First-principles data

DFT-r2SCAN run on YHfCo4 [F-43m], Lu_Y defect, substitution level 1/4 finished: substitution energy = -0.48 eV
DFT (LDA) run on MoAl5 [P6322], Bi substituting for Mo, 1 in 8 (remark: doubtful: it includes the strain energy of another functional's geometry) finished: substitution energy = 4.78 eV
MACE-MPA-0 (machine-learned potential) run on NpOs2Si2 [I4/mmm], Pt_Os defect, substitution level 1/10 finished: substitution energy = -0.86 eV
DFT-PBEsol run on BaPd5 [P6/mmm], Cd_Pd defect (6-fold site), substitution level 1/30 (remark: doubtful) finished: substitution energy = -0.69 eV
PET-OMat-S (machine-learned potential) run on CsAlTe2 [C2/c], Se_Te defect, substitution level 1/24 finished: substitution energy = -0.64 eV
PET-MAD-S 1.6 (machine-learned potential) run on Pt2In3 [P-3m1], Ta substituting for In (6-fold site), 1 in 18 finished: substitution energy = 0.76 eV
LAK run on Sr2Hf3S8 [C2/m], Se_S defect (site 2 of 3), substitution level 1/16 (remark: doubtful: it includes the strain energy of another functional's geometry) finished: substitution energy = 0.59 eV
mBEEF run on Sn3Si4C3 [P1], Ge_C defect (site 3 of 3), substitution level 1/9 (remark: doubtful: it includes the strain energy of another functional's geometry) finished: substitution energy = -0.35 eV
MACE-MPA-0 (machine-learned potential) run on tin disulfide [I41/amd], Na_Sn defect, substitution level 1/8 finished: substitution energy = 0.95 eV
optPBE-vdW run on Ag2Bi2O2SSe [P4mm], Sn_Bi defect (site 2 of 2), substitution level 1/8 (remark: doubtful: it includes the strain energy of another functional's geometry) finished: substitution energy = 0.30 eV
DFT-PBEsol run on Ta2CuAl5 [P4/mmm], Au substituting for Cu, 1 in 4 finished: substitution energy = 0.11 eV
DFT-PBEsol run on ZnGeO3 [Pnma], Ti substituting for Ge, 1 in 8 finished: substitution energy = -4.25 eV
r²SCAN+SOC run on ordered Sn0.4Si0.6 [I-4m2], Bi_Sn defect (site 2 of 3), substitution level 1/12 finished: substitution energy = 1.29 eV
DFT-HSE06 run on PdAl2 [Fm-3m], Mo_Al defect, substitution level 1/32 (remark: doubtful) finished: substitution energy = 3.19 eV
DFT-PBEsol run on B2 CoFe [Pm-3m], In_Fe defect, substitution level 1/16 finished: substitution energy = 0.64 eV
DFT (LDA) run on Ag3Cu2 [P4mm], Pd_Cu defect (site 4 of 4), substitution level 1/16 (remark: doubtful: it includes the strain energy of another functional's geometry) finished: substitution energy = -0.40 eV